Simulation summary

DFT-PBEsol predicts that tetragonal scheelite BiVO4 (I41/a) (-0.75% uniaxial strain along [110]) has an energy relative to the unstrained cell of 0.357 meV/atom and a uniaxial stress, positive in tension of -1.183 GPa.

WC gives a sheet of B2PN (-3% biaxial strain in its plane) an energy relative to the unstrained cell of 53.76 meV/atom and a mean in-plane stress, positive in tension of -8.635 N/m.

PET-OMat-S+D3(BJ) (machine-learned potential) predicts that trigonal TiSn2S3Se3 (P3m1) (+2.4% biaxial strain in the (0001) plane) has an energy relative to the unstrained cell of 11.22 meV/atom and a mean in-plane stress, positive in tension of 3.087 GPa.

DFT-PBEsol predicts that rhombohedral PbSn (R-3m) (-1.5% biaxial strain in the (10-10) plane) (remark: doubtful) has an energy relative to the unstrained cell of -1.407 meV/atom.

DFT-PBEsol gives orthorhombic W2MoO9 (Cmmm) (+1.5% biaxial strain in the (001) plane) an energy relative to the unstrained cell of 8.887 meV/atom and a mean in-plane stress, positive in tension of 6.529 GPa.

r2SCAN+rVV10 gives monoclinic ordered Hf0.5Zr0.5Se2 (C2/m) (+0.5% biaxial strain in the (100) plane) an energy relative to the unstrained cell of 0.557 meV/atom and a mean in-plane stress, positive in tension of 0.699 GPa.

MACE-MPA-0 (machine-learned potential) predicts that monoclinic BaSrTi2O6 (Cm) (-3% biaxial strain in the (001) plane) has an energy relative to the unstrained cell of 10.55 meV/atom and a mean in-plane stress, positive in tension of -5.111 GPa.

PBE+D3(BJ) predicts that monoclinic BiSbSeTe2 (C2/m) (-3% biaxial strain in the (100) plane) has an energy relative to the unstrained cell of 13.86 meV/atom and a mean in-plane stress, positive in tension of -2.416 GPa.

PET-OMat-S+D3(BJ) (machine-learned potential) predicts that HfZrO4 (P-4m2) (-1.6% uniaxial strain along [110]) has an energy relative to the unstrained cell of 3.871 meV/atom and a uniaxial stress, positive in tension of -6.910 GPa.

DFT (LDA) predicts that alpha-LiFeO2-type LiInO2 (-2% uniaxial strain along [001]) has an energy relative to the unstrained cell of 1.098 meV/atom and a uniaxial stress, positive in tension of -1.453 GPa.

SevenNet-0+D3(BJ) (machine-learned potential) predicts that 1T-SnSe2 (-3% uniaxial strain along [1-100]) has an energy relative to the unstrained cell of 4.217 meV/atom and a uniaxial stress, positive in tension of -1.620 GPa.

GFN1-xTB (tight binding) predicts that GeSi5N8 (Pm) (+1.6% uniaxial strain along [100]) has an energy relative to the unstrained cell of 1.853 meV/atom and a uniaxial stress, positive in tension of 3.254 GPa.

PET-OMat-S+D3(BJ) (machine-learned potential) predicts that rhombohedral Bi2Te2Se (R3m) (+1.6% uniaxial strain along [1-100]) has an energy relative to the unstrained cell of 0.960 meV/atom and a uniaxial stress, positive in tension of 0.602 GPa.

SevenNet-0+D3(BJ) (machine-learned potential) predicts that monoclinic BiSb3SeTe5 (Cm) (+2.4% biaxial strain in the (010) plane) has an energy relative to the unstrained cell of 5.707 meV/atom and a mean in-plane stress, positive in tension of 1.137 GPa.

PET-OMAD-S (machine-learned potential) predicts that orthorhombic Sn2PbSi (Pmm2) (+2.25% uniaxial strain along [010], other dimensions held) has an energy relative to the unstrained cell of 3.409 meV/atom and a uniaxial stress, positive in tension of 1.483 GPa.

GFN1-xTB (tight binding) predicts that tetragonal TiVCN (P4/mmm) (+3% uniaxial strain along [001]) has an energy relative to the unstrained cell of 8.224 meV/atom and a uniaxial stress, positive in tension of 8.985 GPa.